First-principles data

- Hf2TaS5Se in Cm, -1.5% biaxial strain in the (001) plane: PBE density of states within about 0.2 eV of the Fermi level 0.276 states/eV per atom
- CRuS in Pmn21, -3.6% equibiaxial strain in (100): r2SCAN density of states within about 0.2 eV of the Fermi level 0.301 states/eV per atom
- Hf2Se6Ti in Immm: r2SCAN density of states within about 0.2 eV of the Fermi level 0.540 states/eV per atom, spin polarisation near the Fermi level 70.86 %, largest spin moment on one atom 0.599 μB
- CHf2N in C2/m: r2SCAN density of states within about 0.2 eV of the Fermi level 0.212 states/eV per atom